## a-InGaZnO (In:Ga:Zn = 2:1:2), O atom (bonded to 2 In, 1 Ga and 1 Zn; 3.99 Å from the defect) at interstitial H (charge -1; as H on metal; nearest metals In at 1.8 Å, Zn at 1.8 Å, In at 3.0 Å, Zn at 3.1 Å and Zn at 3.2 Å)
r2SCAN results
remark: such values missed their lab check; a learned potential made the glass; usually not the lowest form at this charge
nuclear quadrupole coupling constant C_Q of ¹⁷O: -2.16 MHz
EFG asymmetry parameter η: 0.44

## non-crystalline InGaZnO4, O atom (bonded to 1 In, 2 Ga and 1 Zn; 3.33 Å from the defect) at an O vacancy holding one H (charge -1; as H on metal; the missing O was bonded to 3 In and 1 Ga; nearest metals In at 1.6 Å, In at 1.8 Å, In at 2.2 Å, Zn at 3.5 Å and Ga at 3.6 Å)
HSE06 on r2SCAN geometries results
remark: such values missed their lab check; a learned potential made the glass; metals trap two of the electrons, and in HSE06 such forms are almost never as stable as charge +1
nuclear quadrupole coupling constant C_Q of ¹⁷O: 3.58 MHz

## a-InGaZnO (In:Ga:Zn = 5:1:3), O atom (bonded to 3 In and 1 Zn; 3.70 Å from the defect) at interstitial H (charge -1; as H on metal; nearest metals In at 2.0 Å, In at 2.0 Å, Zn at 2.4 Å, Zn at 2.8 Å and In at 3.6 Å)
HSE06 on r2SCAN geometries results
remark: such values missed their lab check; a learned potential made the glass; usually not the lowest form at this charge; the sign means little, as η is near 1
nuclear quadrupole coupling constant C_Q of ¹⁷O: -2.40 MHz

## amorphous InZnO_x (In/Zn = 2/1), O atom (bonded to 3 In and 1 Zn at 2.03 to 2.23 Å), defect-free, quenched sample 2
r2SCAN results
remark: such values missed their lab check; a learned potential made the glass
nuclear quadrupole coupling constant C_Q of ¹⁷O: 3.02 MHz
EFG asymmetry parameter η: 0.85

## a-InGaZnO (In:Ga:Zn = 1:3:2), O atom (bonded to 2 Ga and 2 Zn; 3.97 Å from the defect) at an O vacancy holding one H (charge +1; as H on metal; the missing O was bonded to 1 In, 1 Ga and 2 Zn; nearest metals Ga at 1.7 Å, Zn at 2.1 Å, Zn at 2.3 Å, In at 2.8 Å and Ga at 3.5 Å)
HSE06 on r2SCAN geometries results
remark: such values missed their lab check; a learned potential made the glass
nuclear quadrupole coupling constant C_Q of ¹⁷O: 1.32 MHz

## amorphous In-Ga-Zn oxide (In:Ga:Zn = 2:2:1), O atom (bonded to 3 Ga; 3.28 Å from the defect) at interstitial H (charge +1; as a hydroxyl; nearest metals Ga at 2.2 Å, Ga at 2.5 Å, Ga at 2.7 Å, In at 2.8 Å and Ga at 3.3 Å)
HSE06 on r2SCAN geometries results
remark: such values missed their lab check; a learned potential made the glass
nuclear quadrupole coupling constant C_Q of ¹⁷O: 4.61 MHz

## a-InGaZnO (In:Ga:Zn = 4:1:1), O atom (bonded to 2 In and 1 Ga; to 3 In and 1 Ga without the defect; 2.61 Å from the defect) at interstitial H (charge -1; as H on metal; nearest metals Zn at 1.7 Å, In at 2.1 Å, Ga at 2.2 Å, In at 3.2 Å and In at 3.7 Å)
HSE06 on r2SCAN geometries results
remark: such values missed their lab check; a learned potential made the glass; usually not the lowest form at this charge; includes a lasting rearrangement of the glass; the sign means little, as η is near 1
nuclear quadrupole coupling constant C_Q of ¹⁷O: 4.81 MHz

## amorphous InGaO_x (In/Ga = 1/1), O atom (bonded to 3 In and 1 Ga at 1.93 to 2.39 Å), defect-free, quenched sample 2
r2SCAN results
remark: such values missed their lab check; a learned potential made the glass
nuclear quadrupole coupling constant C_Q of ¹⁷O: -1.37 MHz
EFG asymmetry parameter η: 0.60